DFT results

r2SCAN meta-GGA run on Ru7Rh2Ni (P3m1) finished: mean density of states in a window of roughly ±0.2 eV centred on EF = 0.946 states/eV per atom
DFT (PBEsol) run on KRhF6 (R-3) finished: mean density of states in a window of roughly ±0.2 eV centred on EF = 0.829 states/eV per atom, spin polarization ratio near the Fermi energy = -99.98 %, maximum site-projected spin moment = 1.161 Bohr magnetons
r2SCAN meta-GGA run on Mn3Cu (Pmmn, #59), -2.25% uniaxial strain along [001] (remark: doubtful) finished: mean density of states in a window of roughly ±0.2 eV centred on EF = 0.785 states/eV per atom, spin polarization ratio near the Fermi energy = -34.91 %, maximum site-projected spin moment = 2.853 Bohr magnetons
rSCAN run on Zr4AuCu (I422, #97) finished: mean density of states in a window of roughly ±0.2 eV centred on EF = 1.257 states/eV per atom
DFT (PBEsol) run on LaAuSbBi (Pmm2), -3% uniaxial strain along [001], other dimensions held finished: mean density of states in a window of roughly ±0.2 eV centred on EF = 0.358 states/eV per atom, E_strained − E_unstrained = 6.972 meV/atom, stress along the uniaxial loading direction (positive for tension) = -2.909 GPa
DFT (PBEsol) run on WCo3 (Pm-3n, #223) finished: mean density of states in a window of roughly ±0.2 eV centred on EF = 1.078 states/eV per atom, spin polarization ratio near the Fermi energy = -77.54 %, Hill shear modulus = 74.29 GPa, Hill Young's modulus EH = 204.7 GPa, stiffness matrix element C11 = 470.4 GPa, stiffness matrix element C12 = 184.3 GPa
r2SCAN-L run on D022 TaPd3 (I4/mmm), +0.8% uniaxial strain along [100] finished: mean density of states in a window of roughly ±0.2 eV centred on EF = 0.371 states/eV per atom, mean Fermi speed = 5.207 10⁵ m/s
DFT-LDA run on Ni5InP (P4/mmm, #123) finished: mean density of states in a window of roughly ±0.2 eV centred on EF = 0.226 states/eV per atom
r2SCAN meta-GGA run on PtCo2PdNi4 (Pmmm) (remark: doubtful: the cells may be in different spin or electronic states, so their differences needn't come from the stated change) finished: mean density of states in a window of roughly ±0.2 eV centred on EF = 0.926 states/eV per atom, spin polarization ratio near the Fermi energy = -71.85 %, maximum site-projected spin moment = 2.005 Bohr magnetons
MVS run on FeIr8 (I4/mmm, #139) finished: mean density of states in a window of roughly ±0.2 eV centred on EF = 0.829 states/eV per atom, spin polarization ratio near the Fermi energy = 17.71 %, maximum site-projected spin moment = 3.163 Bohr magnetons
DFT (PBEsol) run on Fe5Ir (Cmmm, #65) finished: mean density of states in a window of roughly ±0.2 eV centred on EF = 0.920 states/eV per atom, spin polarization ratio near the Fermi energy = 21.40 %, maximum site-projected spin moment = 2.491 Bohr magnetons
r2SCAN meta-GGA run on MgZnSiAl2 (I4mm), +1% uniaxial strain along [110] finished: mean density of states in a window of roughly ±0.2 eV centred on EF = 0.293 states/eV per atom, E_strained − E_unstrained = 0.283 meV/atom, stress along the uniaxial loading direction (positive for tension) = 0.669 GPa